Calculations on substitutional C complexed with interstitial O in Ge-I (expt. lattice, q = 0, sym. Cs) with GGA-PBEsol yield an average distance between the defect O and its 2 neighbouring Ge atoms in a supercell of 64 lattice sites sampled at a single k-point of 1.780 angstrom and an average distance between the defect C and its 4 neighbouring Ge atoms in a supercell of 64 lattice sites sampled at a single k-point of 2.074 angstrom.